An O vacancy holding one H (charge 0; as H on metal; the missing O was bonded to 1 Ga and 2 Zn; nearest metals Zn at 1.6 Å, Zn at 1.8 Å, Ga at 2.2 Å, Zn at 3.3 Å and Ga at 3.3 Å) in low-density amorphous InGaZnO<sub>4</sub> (5.53 g/cm³) was studied in LAK on r2SCAN geometries (remark: not checked against measurements; a learned potential made the glass; this form is never the stable one in HSE06), where its overall ESR hyperfine broadening from In, Ga and H nuclei (standard deviation σ) equals 137.7 mT, its root-mean-square width of the entire electron spin resonance spectrum arising from indium, gallium and hydrogen hyperfine interactions (neglecting the nucleus that broadens it most) equals 6.0 mT and its PR_spin (fraction of cell, ≈170 atoms) equals 0.026.
Within HSE06 on r2SCAN geometries, an O vacancy holding one H (charge 0; as H on metal; the missing O was bonded to 3 In; nearest metals Ga at 2.0 Å, In at 2.3 Å, In at 2.3 Å, In at 2.6 Å and In at 3.7 Å) in amorphous In-Ga-Zn-O (In:Ga:Zn = 4:1:1) (remark: not checked against measurements; a learned potential made the glass; the structure isn't a minimum in HSE06; it may ionize in a larger cell; this form is never the stable one in HSE06) is found to have an overall ESR hyperfine broadening from In, Ga and H nuclei (standard deviation σ) of 87.3 mT, a root-mean-square width of the entire electron spin resonance spectrum arising from indium, gallium and hydrogen hyperfine interactions (neglecting the nucleus that broadens it most) of 24.0 mT and a PR_spin (fraction of cell, ≈170 atoms) of 0.035.
Within HSE06 on r2SCAN geometries, an O vacancy holding one H (charge 0; as H on metal; the missing O was bonded to 3 Ga; nearest metals Ga at 1.9 Å, Ga at 2.1 Å, Ga at 2.3 Å, Ga at 3.1 Å and Ga at 3.1 Å) in amorphous Ga<sub>2</sub>O<sub>3</sub> (remark: not checked against measurements; a learned potential made the glass; this form is never the stable one in HSE06) is found to have an overall ESR hyperfine broadening from In, Ga and H nuclei (standard deviation σ) of 153.8 mT, a root-mean-square width of the entire electron spin resonance spectrum arising from indium, gallium and hydrogen hyperfine interactions (neglecting the nucleus that broadens it most) of 18.3 mT and a PR_spin (fraction of cell, ≈180 atoms) of 0.026.
An O vacancy with one H 2.0 Å away (charge 0; as H on metal; the missing O was bonded to 2 In and 2 Zn; the metals nearest to the vacant site are In at 2.1 Å, In at 2.2 Å, Zn at 2.2 Å, Zn at 2.4 Å and Zn at 3.4 Å) in amorphous In-Ga-Zn oxide (In:Ga:Zn = 2:1:1) was studied in LAK on r2SCAN geometries (remark: not checked against measurements; a learned potential made the glass; it may ionize in a larger cell; this form is never the stable one in HSE06), where its overall ESR hyperfine broadening from In, Ga and H nuclei (standard deviation σ) equals 224.2 mT, its root-mean-square width of the entire electron spin resonance spectrum arising from indium, gallium and hydrogen hyperfine interactions (neglecting the nucleus that broadens it most) equals 64.6 mT and its PR_spin (fraction of cell, ≈170 atoms) equals 0.082.